Computed values

gas-phase dissociative ionization e⁻ + AlMe2(CH2tBu) → AlMe(CH2tBu)⁺ + CH3 + 2 e⁻ by B2GP-PLYP-D3(BJ)//ωB97X-D3(BJ) (remark: not checked against measurements) => Eth (thermochemical, 0 K) 9.17 eV
formation of the PtO⁺/Cl⁻ ion pair in electron collisions with free PtOCl molecules by B2GP-PLYP-D3(BJ)//ωB97X-D3(BJ) (remark: not checked against measurements; a ground state's spin is unsure) => Eth (thermochemical, 0 K) 9.66 eV
gas-phase dissociative electron attachment e⁻ + SiMe3(NC4H8) → SiMe2(NC4H8)⁻ + CH3, ligand: pyrrolidino by PBE0-D3(BJ)//ωB97X-D3(BJ) (remark: not checked against measurements) => Eth (thermochemical, 0 K) 3.00 eV
gas-phase ion-pair formation e⁻ + ZrCp2Me → ZrCpMe⁺ + Cp⁻ + e⁻ by PBE0-D3(BJ)//ωB97X-D3(BJ) (remark: not checked against measurements) => Eth (thermochemical, 0 K) 8.59 eV